Simulation summary

hcp Ru (101̄2)[12̄10] symmetric tilt grain boundary containing In, substituting for Ru 3.4 Å from the boundary plane, one solute atom per 0.69 nm² by r2SCAN meta-GGA (remark: this method missed its lab check) -> solute segregation energy, referenced to a substitutional site in bulk Ru (negative values favour segregation) -0.26 eV